Within DFT-HSE06, an adatom of Mo on free-standing monolayer MoS2 (2H) under 2% biaxial compression (remark: the same atoms are lower as another defect; such values missed their lab check) is found to have a donor level (+/0) above Ev of 1.47 eV, a donor level (+/0) below Ec of 1.03 eV and a (+1/0) charge transition level relative to the vacuum level of -4.81 eV.
Sb substituting for Al in alpha-Al₂O₃ (total spin moment of 0 μB in the 0 charge state and 1 μB in the -1 charge state) was studied in HISS (remark: this method missed its lab check), where its acceptor level (0/-) above Ev equals 7.45 eV and its acceptor level (0/-) below Ec equals 1.99 eV.
Cl on Se's site beside Cl on Se's site in the same plane in free-standing monolayer 2H-WSe2 was studied in dielectric-dependent range-separated hybrid r2SCAN (remark: such values missed their lab check), where its double donor level (2+/+) above Ev equals 0.61 eV, its double donor level (2+/+) below Ec equals 1.96 eV, its (+2/+1) charge transition level relative to the vacuum level equals -5.15 eV, its donor level (+/0) above Ev equals 1.41 eV, its donor level (+/0) below Ec equals 1.17 eV and its (+1/0) charge transition level relative to the vacuum level equals -4.36 eV.
Within DFT-HSE06, Ge substituting for N in AlN (total spin moment of 3 μB in the +2 charge state and 2 μB in the +1 charge state) is found to have a double donor level (2+/+) above Ev of 1.78 eV and a double donor level (2+/+) below Ec of 3.82 eV.
Mg at an interstitial site in rhombohedral Sb₂Te₃ (space group R-3m, no. 166) was studied in DD-RSH-CAM + a hydrogenic model with r2SCAN's band mass (remark: an unsure finite-size correction; a lower state may be missing; spin-orbit coupling matters here, and is left out; this method missed its lab check), where its double donor level (2+/+) above Ev equals 0.28 eV, its double donor level (2+/+) below Ec equals 0.00 eV, its donor level (+/0) above Ev equals 0.28 eV and its donor level (+/0) below Ec equals 0.00 eV.
Within dielectric-dependent range-separated hybrid r2SCAN, a vacancy of Ga in free-standing monolayer GaTe (remark: such values missed their lab check) is found to have a donor level (+/0) above Ev of 0.33 eV, a donor level (+/0) below Ec of 2.50 eV, a (+1/0) charge transition level relative to the vacuum level of -5.76 eV, an acceptor level (0/-) above Ev of 1.06 eV, an acceptor level (0/-) below Ec of 1.77 eV and a (0/-1) charge transition level relative to the vacuum level of -5.02 eV.
Within rev-vdW-DF2, C substitutional at the S site of freestanding single-layer 1T-ZrS₂ (remark: the same atoms are lower as another defect; such values missed their lab check) is found to have a transition level (2+/0) above Ev of 0.33 eV, a transition level (2+/0) below Ec of 0.80 eV, a (+2/0) charge transition level relative to the vacuum level of -6.26 eV, a transition level (0/2-) above Ev of 0.74 eV, a transition level (0/2-) below Ec of 0.40 eV and a (0/-2) charge transition level relative to the vacuum level of -5.86 eV.
Within r2SCAN+rVV10, Br substitutional at the Se site of freestanding single-layer 1T-ZrSe₂ (remark: a shallow level, mostly set by the cell's size; depends on the cell's size; such values missed their lab check) is found to have a donor level (+/0) above Ev of 0.67 eV, a donor level (+/0) below Ec of 0.17 eV and a (+1/0) charge transition level relative to the vacuum level of -5.31 eV.
Within r2SCAN with HSE06 band edges, interstitial Cl in zinc-blende AlP (space group F-43m) (remark: a lower state may be missing) is found to have a transition level (+/-) above Ev of 1.55 eV and a transition level (+/-) below Ec of 0.73 eV.
Within dielectric-dependent range-separated hybrid r2SCAN, a vacancy–adatom pair (V_Mo with an adjacent H adatom) in isolated single-layer 2H-MoTe₂ (remark: the defect holds the carrier little better than the perfect sheet does; the same atoms are lower as another defect; such values missed their lab check) is found to have a double acceptor level (-/2-) above Ev of 1.83 eV, a double acceptor level (-/2-) below Ec of 0.07 eV and a (-1/-2) charge transition level relative to the vacuum level of -3.57 eV.
Y on Hf's site in HfO2 (space group Pca21) was studied in DD-RSH-CAM (remark: this method missed its lab check), where its transition level (+/-) above Ev equals 1.47 eV and its transition level (+/-) below Ec equals 5.64 eV.
Ni substituting for Ga in GaP was studied in r2SCAN with HSE06 band edges (remark: less sure for a partly filled d or f shell; this method missed its lab check), where its acceptor level (0/-) above Ev equals 0.66 eV, its acceptor level (0/-) below Ec equals 1.60 eV, its double acceptor level (-/2-) above Ev equals 1.61 eV and its double acceptor level (-/2-) below Ec equals 0.64 eV. Measurements on GaP (F-43m) find a defect level above the valence band of 0.51 eV (for Ni, first acceptor, substitutional, DLTS), a defect level below the conduction band of 0.82 eV (for Ni, acceptor, one of two levels), a defect level above the valence band of 1.55 eV (for Ni, double acceptor (-/=)) and a defect level below the conduction band of 0.82 eV (for Ni, second acceptor, substitutional, DLTS and transient capacitance).
Mo substituting for Y in YAG (Y₃Al₅O₁₂) was studied in DD-RSH-CAM (remark: less sure for a partly filled d or f shell; the host's gap may be too wide), where its triple donor level (3+/2+) above Ev equals 1.31 eV, its triple donor level (3+/2+) below Ec equals 6.78 eV, its double donor level (2+/+) above Ev equals 2.78 eV, its double donor level (2+/+) below Ec equals 5.31 eV, its donor level (+/0) above Ev equals 4.61 eV and its donor level (+/0) below Ec equals 3.48 eV.
an added Sc atom in a-Si₃N₄ (averaged over the lowest-energy site in each cell) was studied in DFT-r2SCAN (remark: not checked against measurements; a learned potential made the glass; the guest binds to a flaw of the glass in some cells), where its transition level (3+/+) above Ev equals 0.92 eV.
Within HISS, W substituting for Zr in monoclinic ZrO₂ (total spin moment of 1 μB in the +1 charge state and 2 μB in the 0 charge state) (remark: this method missed its lab check) is found to have a donor level (+/0) above Ev of 3.95 eV and a donor level (+/0) below Ec of 2.19 eV.
Within DFT-r2SCAN, C at a substitutional site neighboring As at a substitutional site in Si (total spin moment of 1 μB in the 0 charge state and 0 μB in the -1 charge state) (remark: the pair isn't bound at some charges; this method missed its lab check) is found to have an acceptor level (0/-) above Ev of 0.65 eV and an acceptor level (0/-) below Ec of 0.12 eV.
Within DFT-HSE06, W substituting for Pb in Pb₂ZrTiO₆ (space group R3m, no. 160) (site 3a, first coordination shell 9 × O, average site–O distance 2.77 Å) (remark: spin-orbit coupling matters here, and is left out; less sure for a partly filled d or f shell; the host's gap is unsure) is found to have a transition level (0/3-) above Ev of 3.16 eV, a transition level (0/3-) below Ec of 0.77 eV, a transition level (3-/4-) above Ev of 3.61 eV and a transition level (3-/4-) below Ec of 0.31 eV.
Ir at an interstitial site in GaN (total spin moment of 0 μB in the +1 charge state and 1 μB in the 0 charge state) was studied in HISS (remark: this method missed its lab check), where its donor level (+/0) above Ev equals 2.59 eV and its donor level (+/0) below Ec equals 1.46 eV.
Within DFT-r2SCAN, an interstitial Ru atom in hydrogenated amorphous carbon (a-C:H) containing 36 at.% H (averaged over the lowest-energy site in each cell) (remark: not checked against measurements; the glass is a bond-switching model) is found to have a donor level (+/0) above Ev of 0.62 eV and an acceptor level (0/-) above Ev of 1.99 eV.
Within DFT-r2SCAN, N on O's site in amorphous In-Ga-Zn oxide (In:Ga:Zn = 3:1:1) (at an O site originally bonded to Zn at 2.07 Å, In at 2.12 Å, In at 2.16 Å, In at 2.22 Å) (remark: a learned potential made the glass; not checked against measurements, and a related check on crystals missed; one site in one model) is found to have a transition level (+/-) above Ev of 0.60 eV.
Within DFT-HSE06, Cu-for-Pd substitution in suspended single-layer penta-PdSe₂ (remark: such values missed their lab check) is found to have a donor level (+/0) above Ev of 0.21 eV, a donor level (+/0) below Ec of 2.00 eV, a (+1/0) charge transition level relative to the vacuum level of -5.76 eV, an acceptor level (0/-) above Ev of 1.98 eV, an acceptor level (0/-) below Ec of 0.23 eV and a (0/-1) charge transition level relative to the vacuum level of -3.99 eV.
Within DFT-r2SCAN, oxygen interstitial (O_i) in amorphous In-Zn oxide with In:Zn = 1:1 (at a site where it rests at charge 0 as a peroxide ion, with O bonded to Zn at 2.01 Å, Zn at 2.09 Å, In at 2.22 Å, and O bonded to In at 2.15 Å, In at 2.46 Å) (remark: a learned potential made the glass; not checked against measurements, and a related check on crystals missed; one site in one model) is found to have a transition level (0/2-) above Ev of 0.25 eV.
Within r2SCAN+rVV10+SOC, Ru on Mo's site in free-standing monolayer 2H-MoSe2 (remark: such values missed their lab check) is found to have a double donor level (2+/+) above Ev of -0.31 eV, a double donor level (2+/+) below Ec of 1.78 eV, a (+2/+1) charge transition level relative to the vacuum level of -5.79 eV, a donor level (+/0) above Ev of 0.51 eV, a donor level (+/0) below Ec of 0.96 eV and a (+1/0) charge transition level relative to the vacuum level of -4.97 eV.
Within r2SCAN with HSE06 band edges + a hydrogenic model with r2SCAN's band mass, As at an interstitial site in ZnInGaO₄ (space group R3m, no. 160) (remark: a lower state may be missing; the host's gap may be too narrow) is found to have a donor level (+/0) above Ev of 3.00 eV and a donor level (+/0) below Ec of 0.03 eV.
Within G0W0 from r2SCAN + r2SCAN relaxation energies, As substituting for Hf in HfSiO₄ (space group I4₁/amd, no. 141) (remark: may be too deep; the host's gap may be too narrow; not converged with the cell's size; not checked against measurements) is found to have a double acceptor level (-/2-) above Ev of 6.79 eV and a triple acceptor level (2-/3-) above Ev of 6.82 eV.
Within DFT-r2SCAN, Co_i in CDO (SiCOH), CH3/Si = 2/3 (averaged over the lowest-energy site in each cell) (remark: not checked against measurements; the glass is a bond-switching model) is found to have a double donor level (2+/+) above Ev of 1.39 eV, a donor level (+/0) above Ev of 3.81 eV and an acceptor level (0/-) above Ev of 4.80 eV.
Pt at an interstitial site in alpha-Si₃N₄ (space group P31c, no. 159) was studied in DFT-HSE06 (remark: a lower state may be missing; spin-orbit coupling matters here, and is left out; less sure for a partly filled d or f shell; a charge may not be stable; the carriers may be the host's own; the host's gap may be too narrow; this method missed its lab check), where its transition level (2-/4-) above Ev equals 5.92 eV and its transition level (2-/4-) below Ec equals 0.21 eV.
Within HSE06 on r2SCAN geometries, an added Mo atom in a-Zn₂SiO₄ (averaged over the lowest-energy site in each cell) (remark: not checked against measurements; a learned potential made the glass; an electronic state is unsure; a charge between them is left out, as it didn't stay on the guest) is found to have a transition level (3+/+) above Ev of 3.01 eV.
Within DFT-r2SCAN, H at an interstitial site neighboring a B monovacancy in BN (space group F-43m, no. 216) (lowest-energy configuration for each charge state) (remark: not checked against measurements) is found to have a double acceptor level (-/2-) above Ev of 2.08 eV, a pressure coefficient of the energy separation from the VBM up to the (-1/-2) level of 4 meV/GPa and a pressure derivative of the (-1/-2) level depth below the conduction-band minimum of -1 meV/GPa.
Within DFT-HSE06, a single N-for-O substitution in amorphous-phase Ga₂O₃ (Ga–O bond distances of 1.82, 1.84 and 1.89 Å at this oxygen site before the defect is introduced) (remark: a learned potential made the glass; not checked against measurements, and a related check on crystals missed; one site in one model) is found to have a transition level (+/-) above Ev of 2.23 eV.
Ta at an interstitial site in HfZrO₄ (space group Cmmm, no. 65) was studied in r2SCAN with HSE06 band edges (remark: a lower state may be missing; spin-orbit coupling matters here, and is left out; less sure for a partly filled d or f shell; a charge may not be stable; the host's gap may be too narrow), where its triple donor level (3+/2+) above Ev equals 3.98 eV, its triple donor level (3+/2+) below Ec equals 1.31 eV, its double donor level (2+/+) above Ev equals 4.00 eV, its double donor level (2+/+) below Ec equals 1.30 eV, its donor level (+/0) above Ev equals 4.17 eV and its donor level (+/0) below Ec equals 1.13 eV.
Ni substituting for In in InAs was studied in DFT-HSE06 (remark: spin-orbit coupling matters here, and is left out; may be too deep; less sure for a partly filled d or f shell; this method missed its lab check), where its acceptor level (0/-) above Ev equals 0.19 eV and its acceptor level (0/-) below Ec equals 0.24 eV.